Computed values

| Formula | Space group | Method | Enthalpy of mixing ΔH_mix with respect to pure Im-3m molybdenum and Im-3m tungsten [meV atom⁻¹] |
|---|---|---|---|
| Mo3W | Fm-3m | RPA@r2SCAN | 1.961 |
| MoW3 | Fm-3m | RPA@r2SCAN | 13.35 |